Computed values

alpha-Al2O3 in R-3c, interstitial H, charge +1
functional: r2SCAN
remark: such values missed their lab check, which had only other elements
ΔEB(Al 2p) w.r.t. perfect bulk (initial-state approx., 1 atom, 2.0 Å from defect center): 0.71 eV
ΔEB(Al 2p) w.r.t. perfect bulk (initial-state approx., 1 atom, 2.1 Å from defect center): 0.50 eV
ΔEB(Al 2p) w.r.t. perfect bulk (initial-state approx., 1 atom, 2.3 Å from defect center): 0.56 eV
ΔEB(Al 2p) w.r.t. perfect bulk (initial-state approx., 1 atom, 2.4 Å from defect center): 0.40 eV
ΔEB(Al 2p) w.r.t. perfect bulk (initial-state approx., 1 atom, 2.6 Å from defect center): 0.45 eV
ΔEB(Al 2p) w.r.t. perfect bulk (initial-state approx., 1 atom, 2.9 Å from defect center): 0.66 eV

aluminum nitride (AlN), Pt substitutional on Al, charge -3
functional: r2SCAN
remark: such values missed their lab check, which had only other elements
ΔEB(Al 2p) w.r.t. perfect bulk (initial-state approx., 1 atom, 2.4 Å from defect center): -1.58 eV
initial-state contribution to the Al 2p XPS binding-energy shift from the pristine crystal, averaged over 2 atoms 2.7 Å from the defect centre: -1.60 eV
initial-state contribution to the Al 2p XPS binding-energy shift from the pristine crystal, averaged over 2 atoms 3.0 Å from the defect centre: -1.47 eV
initial-state contribution to the Al 2p XPS binding-energy shift from the pristine crystal, averaged over 2 atoms 3.1 Å from the defect centre: -1.59 eV
ΔEB(Al 2p) w.r.t. perfect bulk (initial-state approx., 1 atom, 3.3 Å from defect center): -1.65 eV
ΔEB(Al 2p) w.r.t. perfect bulk (initial-state approx., 1 atom, 3.5 Å from defect center): -1.54 eV